At the AM05 level, platinum-site hafnium in tetragonal diplatinum silicide (1 in every 16 substituted) (remark: doubtful: it includes the strain energy of another functional's geometry) shows a substitution energy of 0.85 eV. According to optB88-vdW, copper-site gold in TiCuAl (I4mm, #107) (1 in every 9 substituted) (remark: doubtful: it includes the strain energy of another functional's geometry) has a substitution energy of -0.49 eV. At the r²SCAN level, copper-site mercury (site 2 of 3) in Cu2GaAlO4 (Imm2, #44) (1 in every 8 substituted) shows a substitution energy of 2.06 eV. According to GGA-PBEsol, copper-site gold in CuAl2O4 (copper(II) aluminate) (I41/amd, #141) (1 in every 4 substituted) has a substitution energy of 2.81 eV. At the HSE level, tellurium-site sulfur in Sr4BiTe3 (Pm-3m, #221) (1 in every 12 substituted) shows a substitution energy of -0.32 eV. At the r²SCAN level, phosphorus-site bismuth (4-fold site) in CaBe2Ge2-type ThCo2P2 (1 in every 12 substituted) shows a substitution energy of 4.05 eV. According to r²SCAN, aluminum-site zinc (next to 6 Al, 3 Ta and 3 Ti) in Ti3Ta2Al2C3 (R3m, #160) (1 in every 8 substituted) has a substitution energy of 0.66 eV. At the PET-MAD-S 1.6 (machine-learned potential) level, lanthanum-site lutetium (12-fold site) in La5Ag2Sn (I4/mcm, #140) (1 in every 20 substituted) shows a substitution energy of 0.26 eV. At the MACE-MPA-0+D3(BJ) (machine-learned potential) level, Br substituting for S (site 6 of 10) in ZrTi2Sn2S10 (P3m1) (1 in 30) shows a substitution energy of 0.04 eV. At the HSE level, zinc-site cadmium in CeZn2Al2 (I4/mmm, #139) (1 in every 10 substituted) (remark: doubtful: it includes the strain energy of another functional's geometry) shows a substitution energy of 0.47 eV. According to r²SCAN, lanthanum-site potassium in BaLaAl2O6 (Fm-3m, #225) (1 in every 4 substituted) has a substitution energy of 8.58 eV. According to PET-OMat-S (machine-learned potential), tin-site indium (6-fold site) in SrSn2Te3 (Pmc21, #26) (1 in every 8 substituted) has a substitution energy of 0.04 eV. According to PET-OMat-S (machine-learned potential), silicon-site gallium in Ba2SiS4 (barium orthothiosilicate) (P21/m, #11) (1 in every 4 substituted) has a substitution energy of 1.41 eV. At the SevenNet-0 (machine-learned potential) level, yttrium-site lanthanum in YPd5Te (P4/mmm, #123) (1 in every 4 substituted) shows a substitution energy of 0.43 eV. According to GGA-PBEsol, phosphorus-site antimony in GaPO2S2 (P1, #1) (1 in every 6 substituted) has a substitution energy of 2.72 eV. According to r2SCAN+SOC, gallium-site silicon (8-fold site) in Y2Pt4NiGa3 (C222, #21) (1 in every 9 substituted) (remark: doubtful: it includes the strain energy of another functional's geometry) has a substitution energy of -0.16 eV. At the r²SCAN level, silicon-site antimony in CsCl-type iron monosilicide (1 in every 16 substituted) shows a substitution energy of 4.17 eV. According to r²SCAN, Co substituting for Ca in CaSnO3 (R-3) (1 in 8) has a substitution energy of 5.16 eV. At the LDA level, lead-site antimony (next to 1 S and 5 Te) in Pb6STe5 (P-1, #2) (1 in every 12 substituted) (remark: doubtful: it includes the strain energy of another functional's geometry) shows a substitution energy of 1.29 eV. At the BEEF-vdW level, Al substituting for Zn (site 3 of 4) in Cd3Zn4O7 (Cm) (1 in 12) (remark: doubtful: it includes the strain energy of another functional's geometry) shows a substitution energy of -3.38 eV. At the optPBE-vdW level, cobalt-site gallium (next to 7 Co, 6 Ge and 1 Ni) in Co5Ni2Ge4 (P3m1, #156) (1 in every 15 substituted) (remark: doubtful: it includes the strain energy of another functional's geometry) shows a substitution energy of 0.24 eV. At the HSE level, yttrium-site hafnium (14-fold site) in Y3ZrRh4 (P4/mmm, #123) (1 in every 12 substituted) shows a substitution energy of 0.14 eV. According to r2SCAN+SOC, Cl substituting for Se (next to 1 Cd, 2 Hg and 1 Zn) in Cd2HgZn3Se6 (Cm) (1 in 18) (remark: doubtful: it includes the strain energy of another functional's geometry) has a substitution energy of 0.46 eV. According to GGA-PBEsol, Ga substituting for In in chalcopyrite AgInSe2 (I-42d) (1 in 10) has a substitution energy of -0.13 eV. According to GGA-PBEsol, niobium-site bismuth in PbNbF6 (Fm-3m, #225) (1 in every 4 substituted) has a substitution energy of 1.25 eV. At the PET-OMat-S (machine-learned potential) level, silicon-site selenium in zircon (ZrSiO4) (1 in every 6 substituted) shows a substitution energy of 7.90 eV. At the PET-OMAD-S (machine-learned potential) level, As substituting for Ge (site 4 of 4) in Si5CGe4 (P1) (1 in 12) shows a substitution energy of 0.52 eV. According to r²SCAN, indium-site tin in Ag3In (C2/m, #12) (1 in every 8 substituted) has a substitution energy of 0.40 eV. According to MACE-MPA-0 (machine-learned potential), silicon-site gallium (site 2 of 2) in MgBeSi2As4 (I-4, #82) (1 in every 10 substituted) has a substitution energy of -0.39 eV. According to MACE-MPA-0 (machine-learned potential), oxygen-site arsenic (6-fold site) in SrCu2O3 (Pmmn, #59) (1 in every 24 substituted) has a substitution energy of 5.13 eV. According to SOGGA, gold-site zinc in Y6AuAg5 (P2/m, #10) (1 in every 4 substituted) (remark: doubtful: it includes the strain energy of another functional's geometry) has a substitution energy of 1.02 eV. According to HSE, Mg substituting for Ir in A15 Ti3Ir (Pm-3n) (1 in 8) has a substitution energy of 3.35 eV.